Task: estimate the HSE06 on r2SCAN+rVV10 geometries result for a free-standing (101) film of 8 cation layers cut from polar orthorhombic (Pca21) ZrO2 (polar axis c, with 1 × (O added as a peroxide) on each face per 37 Å² cell) (remark: not checked against measurements; it may have no barrier to the lower form; only metastable; the k-mesh can miss a band edge).
Answer: electron affinity from the bulk CBM at the positive polar surface 0.97 eV and electron affinity (EA) based on the bulk conduction band edge, on the face with negative polarisation charge 4.06 eV

Q: What does HSE06 on r2SCAN+rVV10 geometries give for a free-standing (0001) La2O3 slab (hexagonal, P-3m1) comprising 4 cation layers (2 oxygen atoms added as peroxide on each side per 53 Å² cell, 2×2 in-plane supercell, Miller indices from a 3.9×3.9×6.1 Å cell) (remark: not checked against measurements; the k-mesh can miss a band edge)?
A: The bulk-referenced electron affinity (average of the two surfaces) is 0.73 eV.

Task: estimate the r2SCAN+rVV10 result for a free-standing (100) film of 8 cation layers cut from tetragonal (P42/nmc) Hf0.5Zr0.5O2 (indexed on a 3.6 × 3.6 × 5.2 Å cell, Hf and Zr in alternate planes, 1×2 cell, bare) (remark: not checked against measurements; it may have no barrier to the lower form; only metastable; the k-mesh can miss a band edge).
Answer: E_vac − E_CBM(bulk) at the surface with the higher vacuum level 2.31 eV and EA (bulk band edge, lower-vacuum-level surface) 1.93 eV

Q: What does one-shot HSE06 on r2SCAN+rVV10 orbitals and geometries give for an unsupported ultrathin film of rutile-phase GeO2 (P42/mnm) consisting of 4 cation planes parallel to (110) (2×1 supercell of 36 Å², on each face 1 O sites each replaced by 2 Cl) (remark: not checked against measurements; the k-mesh can miss a band edge)?
A: The bulk-referenced electron affinity (average of the two surfaces) is 5.65 eV.

Task: estimate the one-shot HSE06 on r2SCAN+rVV10 orbitals and geometries result for a substrate-free cubic CeO2 film (Fm-3m fluorite phase, (111) orientation, 5 cation layers) (under +2% biaxial strain, clean surfaces) (remark: not checked against measurements; one-shot gaps come out too wide in this compound; the k-mesh can miss a band edge).
Answer: mean electron affinity of the two faces 2.62 eV and calculated Eg (counting any surface states) 4.33 eV

Q: What does r2SCAN+rVV10 give for free-standing Al2O3(010) (θ parent phase, C2/m, thickness of 7 cation layers) (pristine surface, indexed using lattice parameters 11.8, 2.9 and 5.6 Å) (remark: not checked against measurements; the k-mesh can miss a band edge)?
A: The bulk-referenced electron affinity (average of the two surfaces) is 3.04 eV.

Task: estimate the one-shot HSE06 on r2SCAN+rVV10 orbitals and geometries result for a free-standing (-201) film of 4 cation layers cut from β (C2/m) Ga2O3 (indexed on a 12.2 × 3.0 × 5.8 Å cell, bare) (remark: not checked against measurements; the k-mesh can miss a band edge).
Answer: bulk-referenced electron affinity (average of the two surfaces) 4.79 eV

Q: What does one-shot HSE06 on r2SCAN+rVV10 orbitals and geometries give for an unsupported ultrathin film of rutile-phase TiO2 (P42/mnm) consisting of 6 cation planes parallel to (101) (2×1 surface cell, 1 × (3 oxygen atoms replaced by 2 nitrogen atoms) on each face per 50 Å² cell) (remark: not checked against measurements; one-shot gaps come out too wide in this compound; the k-mesh can miss a band edge)?
A: The mean electron affinity of the two faces is 4.13 eV and the calculated Eg (counting any surface states) is 3.72 eV.

Task: estimate the one-shot HSE06 on r2SCAN+rVV10 orbitals and geometries result for a free-standing (101)-oriented anatase TiO2 film (I41/amd, 6 cation layers thick) (bare 2×1 supercell of 39 Å² with 2 La substituting for Ti and 1 O vacancy, dopants in cation layer 2 from the surface) (remark: not checked against measurements; one-shot gaps come out too wide in this compound; the k-mesh can miss a band edge).
Answer: electron affinity (EA) at the face closest to the dopants 3.79 eV, electron affinity (EA) at the face farther from the dopants 4.11 eV and calculated Eg (counting any surface states) 4.28 eV